First-principles data

## B2 RhGa (Pm-3m, cubic), at the r2SCAN equilibrium geometry
LAK + Boltzmann transport with a constant mean free path results
remark: not checked against measurements
transverse orbital magnetoresistance Δρ/ρ (averaged over three axes, with field times mean free path at 100 T nm): 0.48 %
transverse orbital magnetoresistance Δρ/ρ (averaged over three axes, with field times mean free path at 1000 T nm): 23 %
longitudinal orbital magnetoresistance Δρ/ρ (averaged over three axes, with field times mean free path at 100 T nm): 0.049 %
longitudinal orbital magnetoresistance Δρ/ρ (averaged over three axes, with field times mean free path at 1000 T nm): 1.2 %

## γ-molybdenum monocarbide, at the r2SCAN equilibrium geometry
r2SCAN + spin-orbit coupling + Boltzmann transport with a constant mean free path results
remark: not checked against measurements
transverse orbital magnetoresistance Δρ/ρ (averaged over three axes, with field times mean free path at 100 T nm): 0.40 %
transverse orbital magnetoresistance Δρ/ρ (averaged over three axes, with field times mean free path at 1000 T nm): 25 %
longitudinal orbital magnetoresistance Δρ/ρ (averaged over three axes, with field times mean free path at 100 T nm): 0.025 %
longitudinal orbital magnetoresistance Δρ/ρ (averaged over three axes, with field times mean free path at 1000 T nm): 0.77 %

## Ti8C5 (R-3m, rhombohedral), at the r2SCAN equilibrium geometry
PBEsol + Boltzmann transport with a constant mean free path results
remark: not checked against measurements
transverse orbital magnetoresistance Δρ/ρ (averaged over three axes, with field times mean free path at 100 T nm): 5.4 %
transverse orbital magnetoresistance Δρ/ρ (averaged over three axes, with field times mean free path at 1000 T nm): 110 %
longitudinal orbital magnetoresistance Δρ/ρ (averaged over three axes, with field times mean free path at 100 T nm): 2.7 %
longitudinal orbital magnetoresistance Δρ/ρ (averaged over three axes, with field times mean free path at 1000 T nm): 45 %

## LaPdHg (P-62m, hexagonal), at the r2SCAN equilibrium geometry
LAK + Boltzmann transport with a constant mean free path results
remark: not checked against measurements
transverse orbital magnetoresistance Δρ/ρ (averaged over three axes, with field times mean free path at 100 T nm): 2.8 %
transverse orbital magnetoresistance Δρ/ρ (averaged over three axes, with field times mean free path at 1000 T nm): 66 %
longitudinal orbital magnetoresistance Δρ/ρ (averaged over three axes, with field times mean free path at 100 T nm): 1.2 %
longitudinal orbital magnetoresistance Δρ/ρ (averaged over three axes, with field times mean free path at 1000 T nm): 25 %

## Li2CdPb (Fm-3m, cubic), at the r2SCAN equilibrium geometry
r2SCAN + Boltzmann transport with a constant mean free path results
remark: not checked against measurements
transverse orbital magnetoresistance Δρ/ρ (averaged over three axes, with field times mean free path at 100 T nm): 1.2 %
transverse orbital magnetoresistance Δρ/ρ (averaged over three axes, with field times mean free path at 1000 T nm): 39 %
longitudinal orbital magnetoresistance Δρ/ρ (averaged over three axes, with field times mean free path at 100 T nm): 0.91 %
longitudinal orbital magnetoresistance Δρ/ρ (averaged over three axes, with field times mean free path at 1000 T nm): 19 %

## Li2Pt (P6/mmm), r2SCAN structure
PBEsol + Boltzmann transport with a constant mean free path results
remark: not checked against measurements; the lattice has imaginary phonons at 295 K in one or more functionals
transverse orbital magnetoresistance Δρ/ρ (averaged over three axes, with field times mean free path at 100 T nm): 0.36 %
transverse orbital magnetoresistance Δρ/ρ (averaged over three axes, with field times mean free path at 1000 T nm): 19 %
longitudinal orbital magnetoresistance Δρ/ρ (averaged over three axes, with field times mean free path at 100 T nm): 0.15 %
longitudinal orbital magnetoresistance Δρ/ρ (averaged over three axes, with field times mean free path at 1000 T nm): 7.7 %

## D024 ZrPd3 (P63/mmc), r2SCAN structure
LAK + Boltzmann transport with a constant mean free path results
remark: not checked against measurements
transverse orbital magnetoresistance Δρ/ρ (averaged over three axes, with field times mean free path at 100 T nm): 0.78 %
transverse orbital magnetoresistance Δρ/ρ (averaged over three axes, with field times mean free path at 1000 T nm): 30 %
longitudinal orbital magnetoresistance Δρ/ρ (averaged over three axes, with field times mean free path at 100 T nm): 0.16 %
longitudinal orbital magnetoresistance Δρ/ρ (averaged over three axes, with field times mean free path at 1000 T nm): 4.9 %

## Y2Ni12As7 (P-6, hexagonal), at the r2SCAN equilibrium geometry
r2SCAN + Boltzmann transport with a constant mean free path results
remark: not checked against measurements
transverse orbital magnetoresistance Δρ/ρ (averaged over three axes, with field times mean free path at 100 T nm): 2.2 %
transverse orbital magnetoresistance Δρ/ρ (averaged over three axes, with field times mean free path at 1000 T nm): 75 %
longitudinal orbital magnetoresistance Δρ/ρ (averaged over three axes, with field times mean free path at 100 T nm): 1.0 %
longitudinal orbital magnetoresistance Δρ/ρ (averaged over three axes, with field times mean free path at 1000 T nm): 22 %